r2SCAN+rVV10 predicts that NbHfSTe3 (P3m1) (on the lattice of NbReSTe3) has an average nearest-neighbor distance of 2.696 angstrom and a ⟨d_NN⟩ (Hf site, 6-fold coordination) of 2.683 angstrom.
DFT (PBEsol) predicts that CdSeO3 (cadmium selenite) (Pnma) (+2.4% biaxial strain in the (010) plane, other dimensions held) has an average nearest-neighbor distance of 1.847 angstrom, a shortest Se–neighbor distance in the first coordination shell of 1.733 angstrom and a longest Se–neighbour distance in the first coordination sphere of 1.742 angstrom.
DFT (PBE) predicts that Rb2CaSnBr6 (rubidium calcium tin bromide) (P4/mmm) (on the lattice of Rb2PbSnBr6) has an average nearest-neighbor distance of 3.187 angstrom and a ⟨d_NN⟩ (Ca site, 6-fold coordination) of 2.951 angstrom.
DFT (PBEsol) gives Hf2SiC3 (Cm) (on the lattice of Ge2SiC3) an average nearest-neighbor distance of 1.872 angstrom and an average first-shell bond length around the Hf site of 2.333 angstrom.
DFT (PBEsol) gives ZrTi6N7 (C2/m) (+1.5% biaxial strain in the (001) plane, other dimensions held) an average nearest-neighbor distance of 2.097 angstrom, a shortest Zr–neighbor distance in the first coordination shell of 2.210 angstrom and a longest Zr–neighbour distance in the first coordination sphere of 2.224 angstrom.
DFT (PBE) predicts that a freestanding sheet of CaO (calcium oxide) (remark: doubtful) has an average nearest-neighbor distance of 2.355 angstrom.
rev-vdW-DF2 gives WMo3Se4Te4 (P-6m2) (+2% biaxial strain in the (0001) plane, other dimensions held) an average nearest-neighbor distance of 2.641 angstrom, a shortest Se–neighbor distance in the first coordination shell of 2.573 angstrom and a longest Se–neighbour distance in the first coordination sphere of 2.582 angstrom.
DFT (PBEsol) predicts that Al4SbPAs2 (Pm) (-3% biaxial strain in the (001) plane, other dimensions held) has an average nearest-neighbor distance of 2.404 angstrom, a shortest Sb–neighbor distance in the first coordination shell of 2.539 angstrom and a longest Sb–neighbour distance in the first coordination sphere of 2.578 angstrom.
DFT (PBE) predicts that Pb2AsTaO6 (Fm-3m) (on the lattice of Pb2ScTaO6) has an average nearest-neighbor distance of 2.183 angstrom and a ⟨d_NN⟩ (As site, 6-fold coordination) of 2.114 angstrom.
DFT (PBEsol) predicts that ZnCdTe2 (zinc cadmium telluride) (P-4m2) (on the lattice of ZnHgTe2) has an average nearest-neighbor distance of 2.686 angstrom and a ⟨d_NN⟩ (Cd site, 4-fold coordination) of 2.793 angstrom.
DFT (PBEsol) gives Cd4SiS6 (Cc) (+3.6% shear strain between [010] and [100]) an average nearest-neighbor distance of 2.338 angstrom, a shortest S–neighbor distance in the first coordination shell of 2.113 angstrom and a longest S–neighbour distance in the first coordination sphere of 2.542 angstrom.
DFT (PBE) predicts that SrAl2HfO6 (Imm2) (on the lattice of BaAl2HfO6) has an average nearest-neighbor distance of 2.000 angstrom and a ⟨d_NN⟩ (Sr site, 12-fold coordination) of 2.758 angstrom.
DFT (PBEsol) gives HgZnSSe (R3m) (+3% biaxial strain in the (0001) plane, other dimensions held) an average nearest-neighbor distance of 2.444 angstrom, a shortest Se–neighbor distance in the first coordination shell of 2.532 angstrom and a longest Se–neighbour distance in the first coordination sphere of 2.675 angstrom.
DFT (PBEsol) predicts that a sheet of MnFeBr4 (on the lattice of MnFeCl4) has an average nearest-neighbor distance of 2.568 angstrom, a vertical distance between the top and bottom atoms of 3.176 angstrom and a ⟨d_NN⟩ (Br site, 3-fold coordination) of 2.582 angstrom.
DFT (PBEsol) predicts that AgAu2 intermetallic (Immm) (-4.5% biaxial strain in the (001) plane, other dimensions held) has an average nearest-neighbor distance of 2.725 angstrom, a shortest Au–neighbor distance in the first coordination shell of 2.725 angstrom and a longest Au–neighbour distance in the first coordination sphere of 2.893 angstrom.
DFT (PBEsol) predicts that AuMn intermetallic (Pm-3m) (on the lattice of AuZn) has an average nearest-neighbor distance of 2.705 angstrom and a ⟨d_NN⟩ (Mn site, 8-fold coordination) of 2.705 angstrom.
DFT (PBE) predicts that dolomite-type MgCdC2O6 (R-3) (+1.8% shear strain between [1-100] and [0001]) has an average nearest-neighbor distance of 1.482 angstrom, a shortest O–neighbor distance in the first coordination shell of 1.297 angstrom and a longest O–neighbour distance in the first coordination sphere of 1.299 angstrom.
r2SCAN meta-GGA gives WNbCSi (R3m) (+3.6% biaxial strain in the (0001) plane, other dimensions held) an average nearest-neighbor distance of 2.312 angstrom, a shortest Si–neighbor distance in the first coordination shell of 2.724 angstrom and a longest Si–neighbour distance in the first coordination sphere of 3.242 angstrom.
DFT (PBE) gives NbSiC2 (R3m) (+2.25% shear strain between [1-100] and [11-20]) an average nearest-neighbor distance of 1.962 angstrom, a shortest Si–neighbor distance in the first coordination shell of 1.920 angstrom and a longest Si–neighbour distance in the first coordination sphere of 1.959 angstrom.
DFT (PBE) predicts that AlN (aluminum nitride) (on the lattice of GaN) has an average nearest-neighbor distance of 1.965 angstrom and a ⟨d_NN⟩ (Al site, 4-fold coordination) of 1.971 angstrom.
DFT (PBE) gives In3Al2As2Sb3 (Imm2) (+3% shear strain between [010] and [100]) an average nearest-neighbor distance of 2.686 angstrom, a shortest As–neighbor distance in the first coordination shell of 2.567 angstrom and a longest As–neighbour distance in the first coordination sphere of 2.709 angstrom.
DFT (PBEsol) predicts that MgZnO2 (magnesium zinc oxide) (P3m1) (on the lattice of CdZnO2) has an average nearest-neighbor distance of 2.065 angstrom and a ⟨d_NN⟩ (Mg site, 4-fold coordination) of 2.080 angstrom.
DFT (PBE) gives CuInGeS4 (I-4) (+2.4% biaxial strain in the (001) plane, other dimensions held) an average nearest-neighbor distance of 2.321 angstrom, a shortest In–neighbor distance in the first coordination shell of 2.534 angstrom and a longest In–neighbour distance in the first coordination sphere of 2.534 angstrom.
r2SCAN meta-GGA predicts that InSc5N6 (indium scandium nitride) (Cm) (on the lattice of InGa5N6) has an average nearest-neighbor distance of 2.098 angstrom and a ⟨d_NN⟩ (Sc site, 4-fold coordination) of 2.131 angstrom.
DFT (PBEsol) gives NiSi (nickel monosilicide) (Pnma) (on the lattice of TiSi) an average nearest-neighbor distance of 2.292 angstrom and a ⟨d_NN⟩ (Ni site, 7-fold coordination) of 2.595 angstrom.
r2SCAN meta-GGA gives ZrSSe (C2) (on the lattice of SnSSe) an average nearest-neighbor distance of 2.615 angstrom and a ⟨d_NN⟩ (Zr site, 6-fold coordination) of 2.639 angstrom.
DFT (PBE) gives AgInBi2 intermetallic (C2/m) (on the lattice of AgInSn2) an average nearest-neighbor distance of 3.038 angstrom and a ⟨d_NN⟩ (Bi site, 12-fold coordination) of 3.345 angstrom.
DFT (PBEsol) gives titanium dioxide-II (Pbcn) (+1% biaxial strain in the (010) plane, other dimensions held) an average nearest-neighbor distance of 1.881 angstrom, a shortest Ti–neighbor distance in the first coordination shell of 1.881 angstrom and a longest Ti–neighbour distance in the first coordination sphere of 2.097 angstrom.
DFT (PBEsol) predicts that Y2Al3N5 (yttrium aluminum nitride) (R-3m) (on the lattice of Y2Sc3N5) has an average nearest-neighbor distance of 2.277 angstrom and a ⟨d_NN⟩ (Al site, 6-fold coordination) of 2.246 angstrom.
DFT (PBE) gives Sn4SSeTe2 (P2/m) (on the lattice of Ge4SSeTe2) an average nearest-neighbor distance of 2.836 angstrom and a ⟨d_NN⟩ (Sn site, 6-fold coordination) of 2.896 angstrom.
DFT (PBE) predicts that Al2AsP (P3m1) (+3% biaxial strain in the (10-10) plane, other dimensions held) has an average nearest-neighbor distance of 2.453 angstrom, a shortest As–neighbor distance in the first coordination shell of 2.483 angstrom and a longest As–neighbour distance in the first coordination sphere of 2.552 angstrom.
DFT (PBEsol) predicts that CaGe3Se2S2 (P4/mmm) (on the lattice of CaSn3Se2S2) has an average nearest-neighbor distance of 2.917 angstrom and a ⟨d_NN⟩ (Ge site, 6-fold coordination) of 2.917 angstrom.